DFT results

formula  space group  case  functional  remark  result
half-Heusler MgCuSb  -  -  PBEsol with spin–orbit coupling  -  plasma frequency ωp 2.7 eV; root mean square electron velocity on the Fermi surface 0.63 ×10⁶ m/s; electron–phonon coupling-weighted log-average phonon energy ħω_log 13 meV; α²F(ω)/ω-weighted RMS phonon energy 17 meV; λ⟨ω²⟩ 38 meV²; λ-weighted median phonon energy 15 meV
Na2PtTeO6  P-31c  at 300 K  r2SCAN meta-GGA  -  ω at 50% κph accumulation (100 nm grains) 85 1/cm; ω at 90% κph accumulation (100 nm grains) 165 1/cm
epsilon-tantalum nitride  #189  -  r2SCAN meta-GGA  without LO-TO splitting  maximum zone-center phonon frequency (no LO-TO splitting) 697 1/cm
ScIrGe  Pnma  holes  r2SCAN with spin–orbit coupling  The undoped crystal's own electrons and holes change the coefficient by 10 μV/K or more up to 10²¹ per cm³ at 300 K, up to 10²¹ at 600 K and up to 10²¹ at 900 K, and the second set's often at heavier doping and lower temperature too. Those values, of which some even have their sign reversed, hang on the overlap, and on giving electrons and holes the same relaxation time. HSE06 gives these bands no gap  S at carrier concentration 1e+18 cm⁻³ and T = 900 K -5 uV/K; S at carrier concentration 1e+19 cm⁻³ and T = 900 K -5 uV/K; S at carrier concentration 1e+20 cm⁻³ and T = 900 K -4 uV/K; S at carrier concentration 1e+21 cm⁻³ and T = 900 K 11 uV/K
BaMn(BO3)2  R-3  at 600 K  r2SCAN+U  -  v_median of heat carriers along the axis of largest κ 2.6 km/s; τ_median of heat carriers along the axis of largest κ 3.3 ps
CrW3S8  #187  S 2p core level, reference: 2H-TaS2, in space group 194  r2SCAN meta-GGA  -  binding energy below the Fermi energy 161.74 eV; core-level shift 0.93 eV; initial-state core-level shift 0.71 eV; core-hole screening contribution to the binding energy shift 0.22 eV
half-Heusler TbNiSb  #216  -  r2SCAN with spin–orbit coupling  The undoped crystal's own electrons and holes change the coefficient by 10 μV/K or more up to 10¹⁹ per cm³ at 600 K and up to 10²⁰ at 900 K, and the second set's often at heavier doping and lower temperature too. Those values hang on the gap, and on giving electrons and holes the same relaxation time. In the DFT code and without spin-orbit coupling, HSE06 gives these bands a gap of 0.47 eV  intrinsic thermopower at 300 K with a scattering rate proportional to the density of states 591 uV/K; intrinsic thermopower at 600 K with a scattering rate proportional to the density of states 284 uV/K; intrinsic thermopower at 900 K with a scattering rate proportional to the density of states 172 uV/K
FePSe  P21/c  -  r2SCAN meta-GGA  -  constant-volume specific heat (Cv, 298 K) 0.388 J/g·K